In experiments on Bi2S3 (orthorhombic, Pnma), the formation enthalpy is -143.1 kJ/mol, or -0.2966 eV/atom (298 K). Calculations on bismuth sulfide (Bi2S3) (C2/m) with rVV10 (remark: doubtful: it relaxed to a cell whose proportions differ from the given one's by over 8%) yield a formation energy of -0.5 eV/atom.
Calculations on Mg3N2 (P63/mmc) with SG4 (remark: without LO-TO splitting) yield a highest zone-center phonon frequency of 665 cm-1.
With DD-r2SCANH, we obtain for H3BOF4 (P-1) a calculated smallest direct gap of 14.84 eV.
Calculations on Ti3CrN4 (Pm-3m) with PBEsol yield a calculated band gap of 0.0 eV.